Computed values

compound & symmetry & case & functional & remark & result \\
\hline
Al7N8Sc & Cm & Bi substitutional on Al, ordered alloy, Wyckoff position 2a, coordinated by 4 N at an average distance of 1.91 Å, chemical potentials referenced to the elemental phases & HSE06 & not checked against measurements & defect formation energy at the valence band maximum (q = -2) 15.57 eV \\
zircon-type O4SiZr & - & Na substitutional on Zr, under the most favourable growth conditions for the dopant, Δμ_Na = -2.66 eV and Δμ_Zr = -9.25 eV relative to the elemental phases & r²SCAN with HSE06 band edges & an unsure finite-size correction; not checked against measurements & defect formation energy at the valence band maximum (q = -3) 11.50 eV; formation energy for E_F in the middle of the band gap 1.83 eV \\
cristobalite-like GeSe2 & I-42d & Pt substitutional on Ge, under the most favourable growth conditions for the dopant, Δμ_Pt = -1.09 eV and Δμ_Ge = -0.67 eV relative to the elemental phases & r²SCAN+rVV10 with HSE06 band edges & an unsure finite-size correction; not checked against measurements & defect formation energy at the valence band maximum (q = -4) 9.49 eV \\
Zn4SeS3 & P-43m & Au on Zn's site, an ordered alloy, in the growth that favours it most, with chemical potentials relative to the elements of -0.26 eV for Au and -1.7 eV for Zn & r²SCAN with HSE06 band edges + a polaron self-interaction correction & not checked against measurements & defect formation energy at the valence band maximum (q = 0) 1.44 eV \\
zinc-blende CdTe & F-43m & interstitial Li, optimal growth conditions for doping, Li at -1.25 eV on a chemical-potential scale where the pure element is 0 & r²SCAN+rVV10 with HSE06 band edges & a lower state may be missing; not checked against measurements & defect formation energy at the valence band maximum (q = +1) -0.75 eV; formation energy for E_F in the middle of the band gap 0.04 eV \\
h-BN & - & interstitial Cu, optimal growth conditions for doping, Cu at 0 eV on a chemical-potential scale where the pure element is 0 & r²SCAN+rVV10 with HSE06 band edges & a lower state may be missing; not checked against measurements & defect formation energy at the valence band maximum (q = +1) 0.48 eV; defect formation energy at the valence band maximum (q = 0) 4.61 eV; defect formation energy at the valence band maximum (q = -1) 9.12 eV; defect formation energy at the valence band maximum (q = -2) 15.10 eV; formation energy for E_F in the middle of the band gap 3.24 eV \\
Ge4S3Se & P-1 & Mo substitutional on Ge, ordered alloy, site 2i (3 × S, avg. 2.44 Å), optimal growth for this defect, Δμ(Mo) = -1.78 eV, Δμ(Ge) = 0 eV vs. pure elements & r²SCAN+rVV10 with HSE06 band edges & not checked against measurements & defect formation energy at the valence band maximum (q = +1) 1.92 eV; defect formation energy at the valence band maximum (q = 0) 2.63 eV; defect formation energy at the valence band maximum (q = -1) 3.66 eV; defect formation energy at the valence band maximum (q = -2) 4.89 eV; formation energy for E_F in the middle of the band gap 2.63 eV \\
hafnon (HfO4Si) & - & C substitutional on O, under the most favourable growth conditions for the dopant, Δμ_C = 0 eV and Δμ_O = -4.36 eV relative to the elemental phases & r²SCAN with HSE06 band edges & not checked against measurements & defect formation energy at the valence band maximum (q = +1) 1.95 eV \\